* amorphous InGaZnO4 cooled from the melt at 3 K/ps, O atom (bonded to 1 In, 1 Ga and 1 Zn; 3.16 Å from the defect) at an O vacancy (charge +2; the missing O was bonded to 2 Ga and 2 Zn; nearest metals Ga at 2.1 Å, Zn at 2.2 Å, Zn at 2.3 Å, Ga at 2.3 Å and In at 3.4 Å): r2SCAN (remark: such values missed their lab check; a learned potential made the glass) ¹⁷O quadrupole coupling C_Q (eQV_zz/h) 4.90 MHz, electric field gradient asymmetry parameter 0.60